We ran r2SCAN on Hf2N2Ti [Pnma, No. 62] and found that its interband ε2 (0.5 eV) is 54, its interband ε2 (0.75 eV) is 35, its interband ε2 (1 eV) is 31, its interband ε2 (1.25 eV) is 29, its interband ε2 (1.5 eV) is 27 and its interband ε2 (2 eV) is 17.

When As4SeSn5 [C2/m, No. 12] is calculated with r2SCAN, the width of hyperbolic range is 0.00 eV and the mean interband ε2 from 800 to 2500 nm is 15.

When AlGe2Ni7 [I4/mmm, No. 139] is calculated with r2SCAN, the mean Bader charge (Ni) is -0.31 e, the mean Bader charge (Al) is 1.98 e and the mean Bader charge (Ge) is 0.09 e.

When Ca7Sb3O2 [I4/mmm] is calculated with r2SCAN, the interband ε2 (3 eV) is 8.0 and the interband ε2 (5 eV) is 9.2.

We ran r2SCAN+U on Mn3O24P6W [R3, No. 146] and found that its gap slope with pressure is 87.3 meV/GPa, its calculated gap slope with log volume is -6.36 eV, its calculated least direct gap slope with log volume is -6.45 eV, its log moment slope with log volume is 0.19 and its hydrostatic bulk modulus is 72.8 GPa.

We ran r2SCAN+U on NH4NaNi3(P2O7)2·2H2O [C2/c, No. 15] and found that its mean Bader basin volume (Na) is 8.9 Å³, its mean Bader basin volume (Ni) is 8.9 Å³, its mean Bader basin volume (P) is 2.8 Å³, its mean Bader basin volume (O) is 15.3 Å³, its mean Bader basin volume (N) is 17.5 Å³ and its mean Bader basin volume (H) is 2.3 Å³.

We ran r2SCAN on CePd2Al8 [C2/m] and found that its mean Bader basin volume (Ce) is 22.0 Å³, its mean Bader basin volume (Pd) is 32.0 Å³ and its mean Bader basin volume (Al) is 13.6 Å³.

When As3Ga3Sc10 [P-62m, No. 189] is calculated with r2SCAN, the formation energy is -0.94 eV per atom.

We ran r2SCAN on Ga2RhSc2 [C2/m, No. 12] and found that its mean Bader basin volume (Sc) is 12.0 Å³, its mean Bader basin volume (Rh) is 23.8 Å³ and its mean Bader basin volume (Ga) is 21.9 Å³.

When C4H14Cl2N2Pd [P21/c, No. 14] is calculated with HSE06, the calculated band gap is 4.18 eV.

When Cl6Li2PbSn [R3, No. 146] is calculated with r2SCAN+rVV10, the mean Bader basin volume (Li) is 3.5 Å³, the mean Bader basin volume (Pb) is 25.6 Å³, the mean Bader basin volume (Sn) is 24.5 Å³ and the mean Bader basin volume (Cl) is 30.0 Å³.

We ran r2SCAN on ScNi2Sb [P63/mmc] and found that its nearest neighbours (Ni–Sb) is 2.54 Å and its nearest neighbours (Sc–Ni) is 2.75 Å.